With PET-OMAD-S (machine-learned potential), we obtain for Y₃LaSb₂Se₂ (space group Pm) ((100) in-plane biaxial strain of -0.5%) (remark: without LO-TO splitting) a highest Γ-point phonon frequency of 189 cm⁻¹.
With AM05, we obtain for Sn2Ge3Se2Te3 (space group R3m) (remark: doubtful: it includes the strain energy of another functional's geometry) a ΔEf of -0.18 eV atom⁻¹.
Calculations on NbV2C2 (space group R-3m) with optB88-vdW yield a DOS within ~0.2 eV of EF of 0.528 states/eV per atom.
With PET-OMAD-S (machine-learned potential), we obtain for InCu₃ (space group Pm3̄m) (remark: without LO-TO splitting) a highest Γ-point phonon frequency of 200 cm⁻¹.